Formula & Case & Theory & Remark & Relative energy with respect to the ferroelectric Pca2_1 film [meV per formula unit] \\
\hline
t-phase ZrO$_{2}$ (P42/nmc) with 3.12% Be (cation-site basis) and 1.56% compensating O vacancies (O-site basis) & clamped to the polar phase's (111) plane at +2% biaxial strain, in its own lowest orientation, one quasi-random Zr31BeO63 cell & r2SCAN+rVV10 & this method missed its lab check; the tetragonal cell is distorted, and is tetragonal only on average & -14.5 \\
monoclinic (P21/c) ZrO2 with Ba on 6.25% of the cation sites and compensating vacancies on 3.12% of the O sites & clamped to the polar phase's (001) plane at +2% biaxial strain, in its own lowest orientation, one quasi-random Zr30Ba2O62 cell & LDA & not checked against measurements & -27.3 \\
ZrO$_{2}$ + 12.5 at.% Ga (cation basis), orthorhombic Pbca, antipolar, with 3.12% of O sites empty to balance the dopant charge & clamped to the polar phase's (001) plane at 0% biaxial strain, in its own lowest orientation, one quasi-random Zr28Ga4O62 cell & r2SCAN & not checked against measurements; the polar phase is strongly distorted & 39.8 \\
tetragonal (P42/nmc) ZrO2 with Sn on 6.25% of the cation sites & clamped to the polar phase's (001) plane at 0% biaxial strain, in its own lowest orientation, one quasi-random Zr30Sn2O64 cell & HSE06 on r2SCAN+rVV10 geometries & the same calculation in r2SCAN+rVV10 missed its lab check & 30.1 \\
ZrO$_{2}$ + 6.25 at.% La (cation basis), orthorhombic Pbca, antipolar, with 1.56% of O sites empty to balance the dopant charge & clamped to the polar phase's (001) plane at +3% biaxial strain, in its own lowest orientation, one quasi-random Zr30La2O63 cell & HSE06 on r2SCAN+rVV10 geometries & not checked against measurements & -1.8 \\
monoclinic (P21/c) Hf0.5Zr0.5O2 with Ba on 6.25% of the cation sites and compensating vacancies on 3.12% of the O sites & clamped to the polar phase's (111) plane at -2% biaxial strain, in its own lowest orientation, one quasi-random Hf15Zr15Ba2O62 cell & PBEsol & not checked against measurements & 25.4 \\
Gd-doped polar orthorhombic HfO$_{2}$ (Pca2₁) with Gd on 6.25% of cation sites and charge-compensating vacancies on 1.56% of O sites & clamped to the polar phase's (001) plane at +3% biaxial strain, in its own lowest orientation, one quasi-random Hf30Gd2O63 cell & LDA & not checked against measurements & -24.9 \\
ZrO$_{2}$:N in the monoclinic P21/c phase, N on 3.12% of the anion sublattice, compensating V_O on 1.56% of sites & clamped to the polar phase's (111) plane at +2% biaxial strain, in its own lowest orientation, Zr32O61N2 cell & r2SCAN+rVV10 & not checked against measurements & -12.3 \\